Simulation summary

r²SCAN predicts that O_i in amorphous InGaZnO4 generated with a cooling rate of 270 K/ps (at a site where it rests at charge 0 as a peroxide ion, with O bonded to In at 2.16 Å, In at 2.19 Å, Zn at 2.37 Å, and O bonded to Zn at 1.96 Å, Zn at 2.06 Å) (remark: a learned potential made the glass; not checked against measurements, and a related check on crystals missed; a single hole may be bound too weakly; one site in one model; a lower form of another sort isn't counted) has a (−1/0) charge transition level below the CBM of 0.57 eV, a (−2/−1) charge transition level below the CBM of 0.95 eV, a (−1/0) charge transition level above the VBM of 0.84 eV and a (−2/−1) charge transition level above the VBM of 0.46 eV.